Simulation summary

When SV$_{3}$ in P4$_{2}$/nbc is calculated with DFT (r2SCAN), the elastic constant (C11) is 315 GPa, the elastic constant (C12) is 161 GPa, the elastic constant (C13) is 156 GPa, the elastic constant (C33) is 358 GPa, the elastic constant (C44) is 99.6 GPa and the elastic constant (C66) is 145 GPa.

When CoLa$_{2}$Y$_{2}$ in C2/m is calculated with DFT (r2SCAN), the elastic constant (C46) is 5.0 GPa.

When AlCa$_{2}$Pt$_{3}$Si$_{4}$ in P$\bar{4}$m2 is calculated with DFT (r2SCAN), the elastic constant (C11) is 184 GPa, the elastic constant (C12) is 71.1 GPa, the elastic constant (C13) is 110 GPa, the elastic constant (C33) is 205 GPa, the elastic constant (C44) is 49.6 GPa and the elastic constant (C66) is 32.8 GPa.

When AgCTi$_{2}$ in R$\bar{3}$m is calculated with DFT (r2SCAN), the elastic constant (C11) is 285 GPa, the elastic constant (C12) is 74.4 GPa, the elastic constant (C13) is 60.4 GPa, the elastic constant (C33) is 233 GPa, the elastic constant (C44) is 51.5 GPa and the elastic constant (C14) is 24.3 GPa.

When CaAuIn in Pnma is calculated with DFT (r2SCAN), the elastic constant (C11) is 88.1 GPa, the elastic constant (C12) is 38.3 GPa, the elastic constant (C13) is 45.8 GPa, the elastic constant (C22) is 103 GPa, the elastic constant (C23) is 66.0 GPa and the elastic constant (C33) is 99.7 GPa.

When Ba$_{2}$InPPd$_{6}$ in R$\bar{3}$m is calculated with DFT (r2SCAN), the elastic constant (C11) is 123 GPa, the elastic constant (C12) is 63.5 GPa, the elastic constant (C13) is 68.5 GPa, the elastic constant (C33) is 98.9 GPa, the elastic constant (C44) is 20.4 GPa and the elastic constant (C14) is -9.3 GPa.

When Ga$_{2}$Mg$_{4}$Sr in Cmmm is calculated with DFT (r2SCAN), the elastic constant (C11) is 79.6 GPa, the elastic constant (C12) is 31.1 GPa, the elastic constant (C13) is 16.8 GPa, the elastic constant (C22) is 65.1 GPa, the elastic constant (C23) is 31.8 GPa and the elastic constant (C33) is 78.9 GPa.

We ran DFT (r2SCAN) on Ba$_{7}$Nb$_{3}$O$_{15}$ in P1 and found that its elastic constant (C11) is 135 GPa, its elastic constant (C12) is 53.3 GPa, its elastic constant (C13) is 54.0 GPa, its elastic constant (C22) is 126 GPa, its elastic constant (C23) is 46.2 GPa and its elastic constant (C33) is 134 GPa.